Calculated properties

r2SCAN+U gives rhombohedral MnNa₂GeCl₆ (#146) an energy above the ground-state hull of 44 meV atom⁻¹ and a theoretical density of 2.66 g/cm^3.

r2SCAN meta-GGA predicts that hexagonal thulium rhodium boride (TmRh₃B₂) (#191) has a volume-specific absorption cross-section σ_abs/V of a small sphere in H₂O (400–700 nm) of 18 μm²/μm³ and a volume-specific absorption cross-section σ_abs/V of a small sphere in H₂O (700–1350 nm) of 3.8 μm²/μm³.

r2SCAN meta-GGA gives monoclinic BaAu₂Ga₃ intermetallic (#12) a DOS at EF with SOC of 0.42 per eV per atom.

r2SCAN meta-GGA gives trigonal PdCuAsO₆ (#163) an atomic volume of 9.9 Å^3/atom.